Calculated properties

crystal & system & method & remark & result \\
\hline
a-GaZnO (Ga:Zn = 5:1) & Ga atom (bonded to 5 O; 3.78 Å from the defect) at an O vacancy (charge +2; the missing O was bonded to 2 Ga and 1 Zn; nearest metals Ga at 1.6 Å, Ga at 2.4 Å, Zn at 2.8 Å, Ga at 3.4 Å and Ga at 3.6 Å) & DFT (r2SCAN) & such values missed their lab check; a learned potential made the glass & C_Q(⁷¹Ga) -30.2 MHz; asymmetry parameter of the nuclear quadrupole interaction 0.15 \\
amorphous In-Ga oxide (In:Ga = 1:5) & Ga atom (bonded to 4 O; 3.53 Å from the defect) at interstitial H (charge -1; as H on metal; nearest metals In at 1.8 Å, Ga at 2.5 Å, Ga at 2.7 Å, Ga at 2.9 Å and Ga at 3.0 Å) & DFT (r2SCAN) & such values missed their lab check; a learned potential made the glass; usually not the lowest form at this charge & C_Q(⁷¹Ga) 12.9 MHz; asymmetry parameter of the nuclear quadrupole interaction 0.24 \\
a-GaZnO (Ga:Zn = 2:1) & Ga atom (bonded to 5 O at 1.82 to 2.22 Å), quenched sample no. 3, free of defects & r²SCAN with semicore states & such values missed their lab check; a learned potential made the glass & C_Q(⁷¹Ga) -20.0 MHz \\
amorphous Ga₂O₃ (a-Ga₂O₃) & Ga atom (bonded to 4 O at 1.82 to 1.89 Å) (the highest in coupling of 4 such), quenched sample no. 8, free of defects & LAK on r²SCAN geometries & such values missed their lab check; a learned potential made the glass & C_Q(⁷¹Ga) 18.6 MHz \\
a-InGaO (In:Ga = 1:2) & Ga atom (bonded to 5 O; 3.47 Å from the defect) at an O vacancy with two H 3.5 and 4.1 Å away (charge 0; as two H on metals; the missing O was bonded to 1 In and 2 Ga; the metals nearest to the vacant site are Ga at 2.0 Å, In at 2.0 Å, Ga at 2.3 Å, In at 3.0 Å and In at 3.5 Å) & LAK on r²SCAN geometries & such values missed their lab check; a learned potential made the glass & C_Q(⁷¹Ga) 14.3 MHz \\